Calculated properties

compound; symmetry; system; functional; computed band gap [eV]; measured
Ta2Nb2Au; C2/m, #12; -; DFT-PBEsol; 0.00; -
BaPbSSe; R3m, #160; -; DFT-HSE06; 2.42; -
Cd4Zn3S6Se; R3m; -; DFT-HSE06; 1.72; -
LaCeIr2Ga6; Amm2; +2% biaxial strain in the (001) plane, other dimensions held; PBEsol+SOC; 0.00; -
Hf4RhAg; P4/mmm; -; TM; 0.00; -
ordered In0.75Al0.25As; I-42m, #121; -; DD-RSH-CAM; 0.92; -
ZnO; F-43m, #216; -; B1WC; 2.08; band gap 3.27 eV (zinc blende)
TaW2; Cmme, #67; -; BLYP; 0.00; -
Ag2PbO2; C2/c, #15; +1.2% isotropic strain within the (010) plane; DFT-PBEsol; 1.06; -
Al2BP3; Imm2, #44; -; DD-r2SCANH; 1.65; -
HgScAu2Si2; P-6m2, #187; +1.5% isotropic strain within the (0001) plane; DFT-HSE06; 0.00; -
InAlSe3; C2/m; at 3 GPa; SCAN; 0.90; -